Simulation summary

formula, space group, functional, remark, ΔE_f [eV per atom]
tetragonal La2FeIn, P4/mmm, PET-OMat-S (machine-learned potential), doubtful: it relaxed to a cell whose proportions differ from the given one's by over 8%, -0.09
trigonal GeSn4S7Se3, P3m1, rev-vdW-DF2, -, -0.40
rhombohedral Y3Mn3Zn2N2, R-3m, r²SCAN, -, -0.53
hexagonal Ba3As2P, P-62m, GGA-PBEsol, -, -1.07